Simulation summary

formula	system	functional	remark	result
gas-phase reaction Ir(MeCp)(cod) → Ir(cod) + MeCp	cod: 1,5-cyclooctadiene	RPBE//PBE0-D3(BJ)	not checked against measurements	ΔrH(298 K) 360.2 kJ mol⁻¹
gas-phase reaction Ir(cod)Cp → Ir(cyclo[CH2CH2CHCHCH2CHCHCH])Cp + H	cod: 1,5-cyclooctadiene	ωB97M-V//PBE0-D3(BJ)	not checked against measurements	ΔrH(298 K) 384.1 kJ mol⁻¹
gas-phase reaction MoCl5 + H2O2 → Mo(OOH)Cl4 + HCl	-	PW6B95-D3(BJ)//ωB97X-D3(BJ)	the same calculation in ωB97M-V missed its lab check on transition metals' reaction enthalpies	ΔrH(298 K) -21.5 kJ mol⁻¹
gas-phase reaction BH3 → BH2 + H	-	ωB97M-V//PBE0-D3(BJ)	not checked against measurements	ΔrH(298 K) 444.8 kJ mol⁻¹
gas-phase reaction SiH3(NMe2) + H2O → SiH2(NMe2)(OH) + H2	-	CCSD(T)//PBE0-D3(BJ)	-	ΔH_rxn at 298 K -97.4 kJ mol⁻¹
gas-phase reaction Cu(dmap)2 + HF → CuF(dmap) + Hdmap	dmap: 1-dimethylamino-2-propoxo	r2SCAN-D4//PBE0-D3(BJ)	not checked against measurements	ΔH_rxn at 298 K 50.5 kJ mol⁻¹
the gas-phase silylation Co(CH2CHCH2)(CO)3 + SiH4 → Co(SiH3)(CO)3 + CH3CHCH2	-	PBE0-D3(BJ)//ωB97X-D3(BJ)	not checked against measurements	ΔrH(298 K) 25.7 kJ mol⁻¹
the gas-phase reaction Al(CH2CHCH2)Cl2 → AlHCl2 + CH2CCH2	-	ωB97M(2)//PBE0-D3(BJ)	not checked against measurements	ΔrH(298 K) 169.0 kJ mol⁻¹